Computed values

Within r²SCAN+rVV10, cubic SrTl(110) on a rhombohedral NaErS2(10-14) substrate (remark: this method failed a lab check: work of separation) is found to have a work of separation of 0.698 J/m².

Within r²SCAN+rVV10, monoclinic CuAl(10-1) on a monoclinic Y2SiO5(11-1) substrate (remark: this method failed a lab check: work of separation) is found to have a work of separation of 1.54 J/m².

hexagonal MgB2(0001) on a hexagonal La(0001) substrate was studied in r²SCAN+rVV10, where its work of separation equals 3.99 J/m², its shortest distance across equals 2.52 Å and its contact potential equals 2.37 eV.

Within r²SCAN+rVV10, rhombohedral Ni3S2(10-11) on an orthorhombic GaO2H(100) substrate (remark: this method failed a lab check: work of separation) is found to have a work of separation of 0.346 J/m².

rhombohedral CaCN2(11-20) on a trigonal SrMg2Bi2(0001) substrate was studied in r²SCAN+rVV10, where its work of separation equals 0.860 J/m², its shortest distance across equals 2.11 Å and its interface dipole equals -1.56 eV.

Within r²SCAN+rVV10, hexagonal Mg(0001) on a rhombohedral Bi4Se3(0001) substrate is found to have a work of separation of 0.622 J/m², a shortest distance across of 2.67 Å and a contact potential of -1.09 eV.

Within r²SCAN+rVV10, monoclinic HfS3(001) on a 4H-CdBr2(0001) substrate is found to have a work of separation of 0.263 J/m², a shortest distance across of 3.66 Å and an interface dipole of -0.00630 eV.

Within r²SCAN+rVV10, cubic CoSi(100) on a β-W(100) substrate is found to have a work of separation of 4.72 J/m², a shortest distance across of 2.34 Å and a contact potential of -0.501 eV.